Computed values

fragmentation [PdI]⁺ → [Pd]⁺ + I (gas phase) / ωB97M-V//ωB97X-D3(BJ) (remark: not checked against measurements; includes a large, rough spin-orbit shift; a ground state's spin is unsure) / dissociation energy (T = 0 K) 1.52 eV
gas-phase dissociation Te(OMe)2⁻ → Te(OMe) + OCH3⁻ / ωB97M-V//ωB97X-D3(BJ) (remark: not checked against measurements) / dissociation energy (T = 0 K) 1.99 eV